Calculated properties

## amorphous In-Ga-Zn oxide (In:Ga:Zn = 5:1:6), O atom (bonded to 3 In; to 4 In without the defect; 2.75 Å from the defect) at an O vacancy with one H 2.7 Å away (charge -1; as H on metal; the missing O was bonded to 1 In, 1 Ga and 1 Zn; the metals nearest to the vacant site are Ga at 1.6 Å, Zn at 1.7 Å, In at 2.3 Å, Zn at 3.2 Å and Zn at 3.7 Å)
r²SCAN results
remark: such values missed their lab check; a learned potential made the glass; it may ionize in a larger cell; metals trap two of the electrons, and in HSE06 such forms are almost never as stable as charge +1
C_Q (e²qQ/h) of ¹⁷O: 5.29 MHz
quadrupolar asymmetry parameter ηQ: 0.55

## MoSi2, (3 3 -2) face, C11b-type, unreconstructed (110) vicinal, second most stable edge termination (PBEsol, chemical potentials at midpoint), lowest-coordinated atom Si (CN = 5), stoichiometric step
r2SCAN+rVV10 on rescaled PBEsol geometries results
remark: not checked against measurements
surface energy γ: 2.73 J m-2

## gas-phase oxidative addition of HI at Ir(C2H4)(acac) to form IrH(C2H4)(acac)I, acac: acetylacetonate
ωB97X-D3(BJ) results
ΔrS(298 K, 1 bar): -152.0 J/(mol K)
zero-point vibrational energy contribution to the heat of reaction: 13.5 kJ/mol

## amorphous oxide of Ga and Zn in the atomic ratio 2:1, O atom (bonded to 1 Ga and 3 Zn; 3.51 Å from the defect) at an O vacancy (charge 0; the missing O was bonded to 2 Ga and 1 Zn; nearest metals Ga at 1.5 Å, Ga at 1.5 Å, Zn at 2.3 Å, Ga at 2.9 Å and Ga at 3.3 Å)
r²SCAN results
remark: not checked against measurements; a learned potential made the glass; with the core hole its sign may differ
initial-state contribution to the O 1s binding energy shift from the average over O atoms in the defect-free film: -0.04 eV
initial-state O 1s core-level shift (CLS) from the same atom's binding energy in the pristine structure: 0.14 eV

## 2H-AlN, C_N–Li_Al pair, charge -2, spin 1/2, about C3v symmetry, nucleus: N with 3 Al at 1.82 to 1.83 Å and 1 Li at 1.99 Å, 3.33 Å from the atom with the most spin, mean of 3 alike
HSE results
nitrogen-14 hyperfine interaction tensor eigenvalue closest to zero: 2.02 MHz
principal component of A(¹⁴N) with the second-largest magnitude: 2.03 MHz
largest-magnitude principal value of the ¹⁴N hyperfine tensor: 4.97 MHz
core-polarization correction to the ¹⁴N Fermi-contact hyperfine coupling: -0.82 MHz

## reactant complex of the gas-phase protolysis MoH2(EtCp)2 + CH3OH → MoH2(CH3O)(EtCp) + EtCpH, singlet; EtCpH: 1-ethylcyclopentadiene
PW6B95-D3(BJ)//ωB97X-D3(BJ) results
remark: not checked against measurements
enthalpy minus the summed enthalpies of the isolated reactants, all at 298 K: -27.6 kJ/mol

## tetragonal ZrSiO4 [No. 141], N_i
G0W0 from r2SCAN + r2SCAN relaxation energies results
remark: a lower state may be missing; a charge may not be stable; an unsure finite-size correction; the carriers may be the host's own; the host's gap may be too narrow; not converged with the cell's size; not checked against measurements
E(5+/4+) - E_VBM: 0.45 eV

## reaction SiH3CH3* → CH3* + SiH3* on Si-terminated MnP-type RhSi(011) (axes b < a < c) precovered with 4.4 CH2CHCH2 per nm², periodic surface cell of 1.58 square nanometres
optB88-vdW//rev-vdW-DF2 results
remark: not checked against measurements; the layer rearranges into a higher form than its reference, and a lower one may exist
reaction energy E_rxn, non-interacting separate adsorbates: -0.07 eV

## gaseous SiFCl, name: chlorofluorosilylene
binary-encounter-Bethe (BEB) theory on G0W0 levels//ωB97X-D3(BJ) results
remark: not checked against measurements
total ionisation cross section σ_ion for 12 eV electrons: 0.197 Å²
total ionisation cross section σ_ion for 15 eV electrons: 1.01 Å²
total ionisation cross section σ_ion for 20 eV electrons: 2.66 Å²
total ionisation cross section σ_ion for 30 eV electrons: 5.05 Å²
total ionisation cross section σ_ion for 50 eV electrons: 6.98 Å²
total ionisation cross section σ_ion for 70 eV electrons: 7.40 Å²

## S-decorated V_O near the interface between Al2O3 and cation-terminated In0.5Ga0.5As(001), 0.1 Å below interface 1 on the In0.5Ga0.5As side, top Al2O3/cation-terminated In0.5Ga0.5As(001) interface
r²SCAN results
remark: one site in one model; includes a wider rearrangement of the stack; not checked against measurements
passivation reaction energy (negative if exothermic) exchanging atoms with orthorhombic S8 (Fermi level at mid-gap of In0.5Ga0.5As): -0.69 eV
passivation reaction energy (negative if exothermic) from H2S, releasing H2 (Fermi level at mid-gap of In0.5Ga0.5As): -0.40 eV

## rutile GeO2 [No. 136], Va_O–Va_O pair, charge +1, spin 1/2, about C2h symmetry, nucleus: O with 3 Ge at 1.85 to 1.95 Å, 3.42 Å from the atom with the most spin, mean of 4 alike
HSE results
isotropic part of the ¹⁷O hyperfine tensor: -2.05 MHz
anisotropic ¹⁷O hyperfine coupling constant b (A∥ = a + 2b): -0.39 MHz
¹⁷O CQ: 7.45 MHz
electric field gradient asymmetry parameter: 0.26
N↑ − N↓ in the atom's Voronoi cell: 0.002 electrons
p-projected spin magnetization within the atom's PAW sphere: 0.001 electrons

## free monolayer of h-BN, one impact of a neutral 50 eV Ar atom, incident at 75° from the normal, on a line that passes 1.94 Å from N at the top and 1.56 Å from B at the top, slab at 0 K
r2SCAN molecular dynamics results
remark: one trajectory, not a mean
end-of-run kinetic energy of the non-escaping atoms at t = 181 fs: 2.11 eV
rise in the system's potential energy when the run ends at 181 fs: 1.94 eV
cumulative energy removed by heat-bath damping at the end of the run (t = 181 fs): 0.22 eV

## InSb (F-43m) with Mg on 1.56% of the In sites (2.3×10²⁰ cm⁻³), periodic array of neutral dopants, at the undoped r2SCAN+rVV10 lattice, no spin-orbit coupling
LAK on r2SCAN geometries results
remark: the same calculation in HSE06 missed its lab check
calculated Eg(charged) − Eg(neutral) for the undoped host with as many holes in jellium: -0.001 eV
absorption-edge upshift ΔE (undoped host + jellium, same hole concentration p): 0.268 eV
optical mass m_opt with the acceptors replaced by host atoms and jellium at the same hole count: 0.371 m_e
unscreened plasma energy of the undoped host at the same hole concentration with a jellium background: 0.915 eV

## amorphous oxide of In and Ga in the atomic ratio 1:2, Ga atom (with a share of the trapped electrons; neighbours O at 1.88, 1.96 and 2.00 Å; nearest metal In at 2.77 Å; 1.57 Å from the defect) at an O vacancy holding one H (charge -1; as H on metal; the missing O was bonded to 3 Ga; nearest metals Ga at 1.6 Å, In at 2.2 Å, Ga at 2.3 Å, Ga at 2.9 Å and Ga at 3.4 Å)
r2SCAN ΔSCF results
remark: not checked against measurements; a learned potential made the glass; metals trap two of the electrons, and in HSE06 such forms are almost never as stable as charge +1; without the cell's charged background, about 0.2 eV higher per unit of positive charge
Ga 2p chemical shift in binding energy, referenced to the average of all Ga sites in the defect-free film: -0.66 eV

## InMe3 adsorbed on Si(111), with one OH on each top Si atom, coverage 0.87 per nm², reacted: split into InC2H7O (with OH from the surface, unbound) and CH3 (on Si), 1 In-C bond opened
RPBE-D3//r2SCAN+rVV10 results
remark: not checked against measurements; an idealized termination; other products may be lower
E_ads for reactive adsorption from the gas phase (negative if exothermic): -1.03 eV

## adsorbed SiH3N(CH3)2 on CoSi(100) (mixed Co/Si termination, CH2CHCH2 precoverage 3.4 nm⁻²), periodic surface cell of 1.17 square nanometres
rev-vdW-DF2 results
remark: an adsorbed state may be short-lived; it may split as it lands
d(Si_ads–Co_surf), shortest: 2.31 Å
shortest bond between an Si atom of the adsorbate and an Si atom of the surface: 2.82 Å
d(H_ads–Co_surf), shortest: 1.49 Å
longest intra-adsorbate C-N bond length: 1.47 Å
N-Si bond length of the adsorbed species: 1.80 Å
longest intra-adsorbate Si-H bond length: 1.90 Å

## otherwise clean Si(001)-2×1, reaction F* + H* → HF(g) (recombinative desorption) at neighbouring atoms of two dimers in one row (Si-F and Ge-H), 2.36 nm² cell
r2SCAN+rVV10 results
remark: its k-points omit Γ, so the gap may be too wide; the reference surface relaxed to a lower form
E_LUMO of the reacted slab vs. vacuum (any gas-phase product removed): -4.75 eV

## grain boundary diffusion of Ta along the Σ7 (321)[-111] symmetric tilt boundary in fcc Rh
RPBE results
remark: the same calculation in r2SCAN missed its lab check
energy difference between substitutional Ta and the most stable state of Ta there: 0.00 eV
energy of the Ta_Rh–V_Rh pair relative to the most stable Ta state there: 0.89 eV

## a shorted capacitor of polar (Pca21) HfO2 (001) between Ti-ended TiN(111) electrodes, 8 cation planes thick, rock-salt TiN strained to fit the film, abrupt single-domain model, polarization counted from cubic fluorite, with 1/2 F added for each outermost cation at its top interface, polarized toward the top interface, planes counted from the interface that the polarization points away from
r2SCAN+rVV10 results
remark: not checked against measurements
out-of-plane polar displacement of cations relative to anions in cation layer 2: 0.26 Å
out-of-plane polar displacement of cations relative to anions in cation layer 3: 0.27 Å
out-of-plane polar displacement of cations relative to anions in cation layer 4: 0.27 Å
out-of-plane polar displacement of cations relative to anions in cation layer 5: 0.28 Å
out-of-plane polar displacement of cations relative to anions in cation layer 6: 0.28 Å
out-of-plane polar displacement of cations relative to anions in cation layer 7: 0.27 Å

## elementary step CH2CH* → CH2C* + H* at the Si/Ti-terminated (0001) surface of Ti5Si3
harmonic transition-state theory on rev-vdW-DF2 results
remark: this method missed its lab check on barriers; the program warned about an electronic state; an adsorbed atom has sunk below the surface
log10 of the reverse rate constant in s⁻¹ at 300 °C, per site at unit coverages: -2.5

## tetragonal TiAl3 [No. 139], isolated [110] nanowire with a diameter of 0.47 nm, made, tI8 D0₂₂ lattice, 6 atoms per period along the axis, as Al4Ti2
r²SCAN results
remark: partly reconstructed from the ideal cut; magnetic here, unlike the bulk, perhaps spuriously; another spin state competes
calculated energy gap: 0.32 eV
experiment: undoped TiAl3 (phase not stated): band gap = 0 eV (metallic, no gap)

## amorphous oxide of In and Ga in the atomic ratio 3:1, O atom (bonded to 3 In; 3.43 Å from the defect) at an O vacancy holding two H (charge 0; as two H on metals; the missing O was bonded to 3 In and 1 Ga; nearest metals In at 2.1 Å, Ga at 2.2 Å, In at 2.3 Å, In at 2.4 Å and In at 3.3 Å)
HSE06 on r2SCAN geometries results
remark: such values missed their lab check; a learned potential made the glass
C_Q (e²qQ/h) of ¹⁷O: 4.29 MHz

## O-deficient orthorhombic Pca2_1 HfO2 with uncompensated vacancies on 1.56% of the O sites, (001) film, 0% biaxial, Hf32O63 cell, uniform reversal (polar and spacer layers interchange)
DFT-LDA results
remark: the same calculation in r2SCAN+rVV10 missed its lab check; real films switch at far lower fields
Ec,int from the path's maximum slope, forward direction: 18.9 MV/cm
intrinsic switching field from the maximum slope of the energy path, backward: 17.4 MV/cm

## β-Ga2O3 [No. 12], Li_Ga–Sn_Ga pair, charge +1, spin 1, on the Ga site with 4 O at a mean 1.84 Å and the Ga site with 6 O at a mean 2.00 Å, about Cs symmetry, nucleus: Ga with 4 O at 1.82 to 1.86 Å, 3.31 Å from the atom with the most spin, mean of 2 alike
DD-PBE0 on HSE06 geometries results
N↑ − N↓ in the atom's Voronoi cell: -0.002 electrons